tetragonal niobium monoarsenide [I4_1md, tetragonal], freestanding 1.77-nm-thick (001)-oriented thin film, asymmetric slab of 12 atomic layers, ordered F adlayer (8.3 atoms/nm²) on the Nb-terminated top surface by r2SCAN (remark: not checked against measurements; for the clean film: magnetic here, unlike the bulk, perhaps spuriously) → surface binding energy per adsorbed F atom with respect to ½ F2 (negative if favourable, not ZPE-corrected) -4.64 eV
cubic cobalt disilicide [Fm-3m, cubic], freestanding 0.61-nm-thick (111)-oriented thin film, 6 atomic planes, both surfaces ending in Si 0.77 Å above the adjacent Co plane as cut, ordered F overlayer adsorbed on the upper surface at a coverage of 8.2 atoms nm⁻² by RPBE on rescaled r2SCAN geometries (remark: not checked against measurements) → surface binding energy per adsorbed F atom with respect to ½ F2 (negative if favourable, not ZPE-corrected) -3.49 eV